DFT results

formula	system	theory	remark	result
bare (100) face of TiN	reaction Hf(MeCp)2Me(OMe) → Hf(MeCp)2(OMe)* + Me* (Hf(MeCp)2Me(OMe) = methoxo(methyl)bis(methylcyclopentadienyl)hafnium), surface cell area 1.16 nm², p = 10 Pa	transition-state theory on r2SCAN+rVV10	this method missed its lab check on sticking probabilities; a higher saddle may lie on the way; crowded by its periodic images	Arrhenius parameter Ea for the rate constant from the adsorbed state at 250 °C 0.63 eV; log10(ν / s⁻¹) of the reaction out of the adsorbed state at 250 °C 12.5; decadic logarithm of the rate coefficient in s⁻¹ for reaction out of the adsorbed state at 250 °C 6.4; log10 kr (reverse reaction, kr in s⁻¹) at 250 °C 4.2; log10(forward TOF / s⁻¹) at 250 °C, without the back reaction 2.8
amorphous Al₂O₃ with 7.2 OH/nm²	reaction OH* + triazole → C2H2N3* + H2O (triazole = 1,2,4-triazole), surface cell area 1.11 nm², p = 10 Pa	transition-state theory on r2SCAN+rVV10	this method missed its lab check on sticking probabilities; a lower path may exist; includes a surface proton's move; one patch of a glass that a learned potential made; other bonds change too; the slab has a lower form	Arrhenius parameter Ea for the rate constant from the adsorbed state at 250 °C 1.07 eV; log10(ν / s⁻¹) of the reaction out of the adsorbed state at 250 °C 12.1; decadic logarithm of the rate coefficient in s⁻¹ for reaction out of the adsorbed state at 250 °C 1.8
amorphous SiO₂ with 4.1 OH/nm²	reaction O-H* + SiH(NMe2)3 → O-SiH(NMe2)2* + HNMe2 (SiH(NMe2)3 = tris(dimethylamino)silane) at a full inhibitor layer of (dimethylamino)trimethylsilane (bound by SiMe3(NMe2) + H* → SiC3H9* + C2H7N; 2.8 per nm²), surface cell area 1.45 nm², p = 10 Pa	transition-state theory on r2SCAN+rVV10	not checked against measurements; a higher saddle may lie on the way; an unconfirmed saddle; one patch of a glass that a learned potential made; the slab has a lower form; with estimated vibrations	Arrhenius parameter Ea for the rate constant from the adsorbed state at 250 °C 2.20 eV; log10(ν / s⁻¹) of the reaction out of the adsorbed state at 250 °C 10.9; decadic logarithm of the rate coefficient in s⁻¹ for reaction out of the adsorbed state at 250 °C -10.3; log10 of the reaction probability at 250 °C -23.7
clean (111) surface of copper	reaction Hf(NMe2)4 → C8H23HfN4* + H* (by C-H scission; Hf(NMe2)4 = tetrakis(dimethylamido)hafnium) at a full inhibitor layer of diethyl sulfide (bound by Et2S → C4H9S* + ½ H2; 2.7 per nm²), surface cell area 1.48 nm², p = 10 Pa	transition-state theory on r2SCAN+rVV10	not checked against measurements; the inhibitors move aside, over an unknown barrier; with estimated vibrations	Arrhenius parameter Ea for the rate constant from the adsorbed state at 250 °C 1.51 eV; log10(ν / s⁻¹) of the reaction out of the adsorbed state at 250 °C 9.9; decadic logarithm of the rate coefficient in s⁻¹ for reaction out of the adsorbed state at 250 °C -4.7; log10 of the reaction probability at 250 °C -17.6
amorphous HfO₂ with 6.7 OH/nm²	reaction HfCl4 → HfCl3* + Cl* at a full inhibitor layer of HCOOH (bound by HCOOH + OH* → CHO2* + H2O; 6.7 per nm²), less one molecule per cell,, surface cell area 1.19 nm², p = 10 Pa	transition-state theory on rev-vdW-DF2//r2SCAN+rVV10	not checked against measurements; from a constrained structure, not a true saddle; one patch of a glass that a learned potential made; with estimated vibrations	Arrhenius parameter Ea for the rate constant from the adsorbed state at 250 °C 1.22 eV; decadic logarithm of the rate coefficient in s⁻¹ for reaction out of the adsorbed state at 250 °C 1.0; log10(forward TOF / s⁻¹) at 250 °C, without the back reaction -2.9
clean (110) surface of tungsten	reaction HfCpCl3 → C5H4Cl3Hf* + H* (by C-H scission; HfCpCl3 = trichloro(cyclopentadienyl)hafnium) at a full inhibitor layer of butanethiol (bound by BuSH → C4H9* + S* + ½ H2; 2.7 per nm²), surface cell area 1.48 nm², p = 10 Pa	transition-state theory on rev-vdW-DF2//r2SCAN+rVV10	not checked against measurements; the inhibitors move aside, over an unknown barrier; with estimated vibrations	Arrhenius parameter Ea for the rate constant from the adsorbed state at 250 °C 1.18 eV; decadic logarithm of the rate coefficient in s⁻¹ for reaction out of the adsorbed state at 250 °C 0.8; log10 kr (reverse reaction, kr in s⁻¹) at 250 °C 3.8; log10 of the reaction probability at 250 °C -11.5
bare Ru(0001)	reaction Ru(EtCp)(NC4H4) → C11H12NRu* + H* (by C-H scission; Ru(EtCp)(NC4H4) = (ethylcyclopentadienyl)(pyrrolyl)ruthenium) at a full inhibitor layer of butanethiol (bound by BuSH → C4H9S* + ½ H2; 5.7 per nm²), 1.57 nm² cell, gas at 10 Pa	transition-state theory on r2SCAN+rVV10	not checked against measurements; from a constrained structure, not a true saddle; the inhibitors move aside, over an unknown barrier; with estimated vibrations	Arrhenius parameter Ea for the rate constant from the adsorbed state at 250 °C 5.10 eV; log10(ν / s⁻¹) of the reaction out of the adsorbed state at 250 °C 12.6; decadic logarithm of the rate coefficient in s⁻¹ for reaction out of the adsorbed state at 250 °C -36.5; log10 of the reaction probability at 250 °C -50.6
amorphous Ta₂O₅ with 4.7 OH/nm²	reaction O-H* + MoO2Cl2 → O-MoO2Cl* + HCl, surface cell area 1.27 nm², p = 10 Pa	transition-state theory on r2SCAN+rVV10	this method missed its lab check on sticking probabilities; a higher saddle may lie on the way; a lower path may exist; a proton moves first, over the path's highest saddle; includes a surface proton's move; one patch of a glass that a learned potential made; other bonds change too; the slab has a lower form; with estimated vibrations	Arrhenius parameter Ea for the rate constant from the adsorbed state at 250 °C 0.44 eV; log10(ν / s⁻¹) of the reaction out of the adsorbed state at 250 °C 12.9; decadic logarithm of the rate coefficient in s⁻¹ for reaction out of the adsorbed state at 250 °C 8.6
a-Si₃N₄ slab terminated by NH₂ (4.3 nm⁻²) and NH (4.3 nm⁻²)	reaction N-H* + SiMe3(NMe2) → N-SiMe3* + HNMe2 (SiMe3(NMe2) = (dimethylamino)trimethylsilane), surface cell area 1.16 nm², p = 10 Pa	transition-state theory on rev-vdW-DF2//r2SCAN+rVV10	this method missed its lab check on sticking probabilities; its edge-sharing tetrahedra may be unusually reactive; one patch of a glass that a learned potential made; the slab has a lower form	Arrhenius parameter Ea for the rate constant from the adsorbed state at 250 °C 1.28 eV; decadic logarithm of the rate coefficient in s⁻¹ for reaction out of the adsorbed state at 250 °C -1.0; log10 kr (reverse reaction, kr in s⁻¹) at 250 °C -2.6; log10 of the reaction probability at 250 °C -13.7
clean (110) surface of molybdenum	reaction Hf(NMe2)4 → C8H23HfN4* + H* (by C-H scission; Hf(NMe2)4 = tetrakis(dimethylamido)hafnium) at a full inhibitor layer of acetic acid (bound by AcOH → C2H3O* + O* + ½ H2; 3.9 per nm²), less one molecule per cell,, surface cell area 1.54 nm², p = 10 Pa	transition-state theory on r2SCAN+rVV10	not checked against measurements; an unconfirmed saddle; with estimated vibrations	Arrhenius parameter Ea for the rate constant from the adsorbed state at 250 °C 0.30 eV; log10(ν / s⁻¹) of the reaction out of the adsorbed state at 250 °C 13.1; decadic logarithm of the rate coefficient in s⁻¹ for reaction out of the adsorbed state at 250 °C 10.2; log10 kr (reverse reaction, kr in s⁻¹) at 250 °C 1.1; log10 of the reaction probability at 250 °C 0.0
Cu₂O(100) with 5.6×10¹⁴ cm⁻² bridging OH (copper native oxide model)	reaction O-H* + HfCp2Me2 → O-Hf(C5H5)2Me* + CH4 (HfCp2Me2 = bis(cyclopentadienyl)dimethylhafnium), surface cell area 1.43 nm², p = 10 Pa	transition-state theory on HSE06-D3(BJ)//r2SCAN+rVV10	r2SCAN+rVV10 missed its lab check on sticking probabilities	Arrhenius parameter Ea for the rate constant from the adsorbed state at 250 °C 0.42 eV; decadic logarithm of the rate coefficient in s⁻¹ for reaction out of the adsorbed state at 250 °C 7.0; log10 kr (reverse reaction, kr in s⁻¹) at 250 °C -9.9; log10 of the reaction probability at 250 °C -0.8
hydroxylated monoclinic ZrO₂(1̄11) with 4.5 bridging OH nm⁻²	reaction OH* + aniline → NHPh* + H2O, surface cell area 1.33 nm², p = 10 Pa	transition-state theory on r2SCAN+rVV10	this method missed its lab check on sticking probabilities; includes a rearrangement of the surface	Arrhenius parameter Ea for the rate constant from the adsorbed state at 250 °C 0.32 eV; log10(ν / s⁻¹) of the reaction out of the adsorbed state at 250 °C 12.4; decadic logarithm of the rate coefficient in s⁻¹ for reaction out of the adsorbed state at 250 °C 9.4
Si(100)-(2×1), with one H on each dimer atom	reaction Si-H* + Hf(NEtMe)4 → Si-Hf(NEtMe)3* + HNEtMe (Hf(NEtMe)4 = tetrakis(ethylmethylamido)hafnium), 1.18 nm² cell, gas at 10 Pa	transition-state theory on ωB97M-V//r2SCAN+rVV10	r2SCAN+rVV10 missed its lab check on sticking probabilities; crowded by its periodic images	Arrhenius parameter Ea for the rate constant from the adsorbed state at 250 °C 0.86 eV; decadic logarithm of the rate coefficient in s⁻¹ for reaction out of the adsorbed state at 250 °C 4.5; log10 kr (reverse reaction, kr in s⁻¹) at 250 °C 11.2; log10 of the reaction probability at 250 °C -6.4